Crystal	Symmetry	Case	Functional	Remark	Result
GaN	P63mc	interstitial Mg at the threading mixed (a+c) dislocation, Burgers vector 1/3⟨11-23⟩, line along [0001], glide plane (1-100), lowest core structure found, one defect per 10.4 Å of line	r2SCAN	this method missed its lab check in Si; the core shifts or is rebuilt, so it depends on the defects' spacing; may not be converged with the cell's size	defect–dislocation binding energy at midgap EF, q = 0 at the core and q = +2 in the bulk, positive for attraction 4.04 eV; segregation energy to the dislocation for charge state +2, sign chosen so that positive means attraction 3.49 eV
Si	Fd-3m	Ga on Si's site at the 90° Shockley partial, Burgers vector 1/6⟨112⟩, line along ⟨110⟩, glide plane (111), core structure: glide set, with the single-period reconstruction, one defect per 15.4 Å of line	dielectric-dependent r2SCAN hybrid on r2SCAN geometries	the same calculation in r2SCAN missed its lab check	segregation energy to the dislocation for charge state -1, sign chosen so that positive means attraction 0.37 eV